Calculated properties

| crystal | symmetry | case | theory | remark | result | experiment |
|---|---|---|---|---|---|---|
| Rh₃B₂ | Fdd2 | - | DFT (r2SCAN) | - | intraband plasma frequency 4.90 eV; square root of the mean-square Fermi velocity 4.82 ×10⁵ m/s; ρλ 10.4 ×10⁻¹⁶ Ω m²; lowest Drude plasma frequency 4.20 eV; maximum plasma frequency 5.39 eV; figure of merit ρλ along the optimal transport axis 9.59 ×10⁻¹⁶ Ω m² | - |
| Hf₂FeRh | P4/mmm | - | DFT (r2SCAN) | - | calculated E_gap 0.0 eV | - |
| MnNi₃Pt₄ | Pmma | - | DFT (r2SCAN) | - | atomic volume 14 Å3/atom | - |
| Ti₄Ta₂Si₃C₃ | C2/c | - | DFT (r2SCAN) | - | average QTAIM charge of Ti 1.51 e; average QTAIM charge of Ta 1.48 e; average QTAIM charge of Si -1.03 e; average QTAIM charge of C -1.98 e | - |
| PdPt₉Cu₂ | P4/mmm | - | DFT (r2SCAN) | - | interband imaginary permittivity ε″ at 0.5 eV 167; interband imaginary permittivity ε″ at 0.75 eV 102; interband imaginary permittivity ε″ at 1 eV 58; interband imaginary permittivity ε″ at 1.25 eV 37; interband imaginary permittivity ε″ at 1.5 eV 29; interband imaginary permittivity ε″ at 2 eV 21 | - |
| HoCoC₂ | Amm2 | - | DFT (r2SCAN) | - | C–C nearest-neighbor distance 1.38 angstrom; distance between the nearest cobalt and carbon atoms 1.92 angstrom; distance between the nearest holmium and carbon atoms 2.61 angstrom | - |
| Ba₄PdTaO₈ | Cmmm | - | DFT (r2SCAN) | - | net magnetic moment μ 0.0 μB/atom | - |
| Rb2AgPdF6 | Fm-3m | - | hybrid DFT (HSE06) | - | calculated E_gap 0.0 eV | - |
| LaGaO₃ | P4/mbm | - | DFT (r2SCAN) | - | distance to the convex hull 23 meV atom⁻¹; cohesive energy (E_coh) 6.00 eV atom⁻¹; ρ_calc 7.25 g/cm3 | LaGaO3 (perovskite, Pnma): density 7.208 g/cm³ (from unit-cell volume) |
| RhCmO₃ | Pnma | - | DFT (r2SCAN) | - | average volume of rhodium atoms by Bader partitioning 11.6 Å^3; ⟨V_Bader⟩(Cm) 15.9 Å^3; average volume of oxygen atoms by Bader partitioning 10.9 Å^3 | - |
| ScHf₃Ru₄ | Pmmm | - | DFT (r2SCAN) | - | elastic stiffness C44 139 GPa; elastic stiffness C55 82.5 GPa; elastic stiffness C66 81.7 GPa | - |
| Fr2NaMnAs2 | Ibam | - | r²SCAN+rVV10 | - | number of 3d electrons per manganese atom in filled states 5.4; normalized first moment of the occupied Mn 3d projected density of states about E_F -3.17 eV; number of 4s electrons per arsenic atom in filled states 1.8; normalized first moment of the occupied As 4s projected density of states about E_F -10.14 eV; number of 4p electrons per arsenic atom in filled states 4.5; normalized first moment of the occupied As 4p projected density of states about E_F -1.84 eV | - |
| AcBO₃ | Pnma | - | hybrid DFT (HSE06) | - | calculated min. direct gap 6.65 eV; bandgap calculated with spin–orbit coupling (SOC) 6.63 eV; calculated direct gap E_g,dir with spin-orbit coupling included 6.63 eV | - |
| K3ZnFe2F9 | C2 | - | r²SCAN+U | - | number of 3p electrons per potassium atom in filled states 6.0; occupied K 3p band centre relative to the VBM -13.23 eV; number of 3d electrons per zinc atom in filled states 10; occupied Zn 3d band centre relative to the VBM -5.48 eV; number of 3d electrons per iron atom in filled states 6.1; occupied Fe 3d band centre relative to the VBM -3.28 eV | - |
| Pb(AsF₆)F | P1̄ | - | r²SCAN+rVV10 | - | electron effective mass m* 1.10 m_0 | - |
| PrICl₂ | P2₁/m | - | r²SCAN+rVV10 | 4f levels left out | distance to the convex hull 0.0 meV atom⁻¹; ρ_calc 4.87 g/cm3; ΔH_f (incl. SOC) -2.393 eV atom⁻¹ | - |
| La2YSb3 | P-3m1 | - | hybrid DFT (HSE06) | - | calculated E_gap 0.0 eV | - |
| Fr₂PbF₄ | I4/mmm | - | DFT (r2SCAN) | - | atomic volume 26 Å3/atom | - |
| LuB₁₂ | Fm3̄m | - | DFT (r2SCAN) | - | average QTAIM charge of Lu 1.87 e; average QTAIM charge of B -0.16 e | - |
| Sc₅Ga₂Ge | I4/mcm | - | DFT (r2SCAN) | - | Sc 3d partial density of states at the Fermi level per eV per Sc atom 0.96; Ga 4s partial density of states at the Fermi level per eV per Ga atom 0.015; Ga 4p partial density of states at the Fermi level per eV per Ga atom 0.20; Ge 4s partial density of states at the Fermi level per eV per Ge atom 0.004; Ge 4p partial density of states at the Fermi level per eV per Ge atom 0.052 | - |
| Y2RuPt3Al4 | P-4m2 | 99Ru Mössbauer spectrum | DFT (r2SCAN) | - | Ru isomer shift δ (vs. Ru metal) -0.32 mm/s; signed quadrupole coupling constant (QCC) of Ru 0.61 mm/s; principal EFG component V_zz at the Ru site 7.83 ×10²¹ V/m²; EFG asymmetry parameter η at the Ru site 0.00 | - |
| La₃ZnN | Pnma | - | r²SCAN+rVV10 | metallic, and in good metals electrons carry most of the heat | carrier thermal conductivity LσT at 300 K calculated with PBEsol 4.2 W/(m K); B/G ratio 2.37; longitudinal sound velocity v_L 4.00 km/s; shear wave velocity 2.08 km/s; average elastic wave velocity v_m 2.33 km/s; T_Debye 235 K; minimum phonon thermal conductivity 0.52 W/(m K) | - |
| Ba₂CaNpO₆ | P2₁/c | - | r²SCAN+U | - | distance to the convex hull 0.0 meV atom⁻¹; ρ_calc 6.65 g/cm3 | - |
| C₁₄H₈Cl₄N₂OS | P1̄ | - | r²SCAN+rVV10 shifted to the HSE06 gap | - | direct optical absorption onset E_onset at 1 μm⁻¹ 3.90 eV; calculated absorption onset relative to the band gap 0.10 eV; direct optical absorption onset E_onset at 10 μm⁻¹ 3.96 eV; α at 589 nm (direct transitions only) 0.00 per μm; η_max of an ideal 0.5 μm thick solar cell (direct transitions only) 0.1 % | - |